{"formula": "Y2Si2O7 glass", "case": "one Ar atom, at one cell's bottleneck, in a ring of 2 Y, 3 Si and 5 O atoms, centred 1.6 Å from the nearest atom of the undisturbed glass, closest contact Ar to O 2.55 Å, at the transition state", "xc": "r2SCAN+rVV10", "remark": "a learned potential made the glass; bonds of the glass change; a lower path may be missing", "Ar Bader charge [e]": -0.04, "maximum atomic displacement of the glass [Å]": 1.29, "strain energy of the glass network [eV]": 1.37, "residual strain energy after gas removal [eV]": 0.38}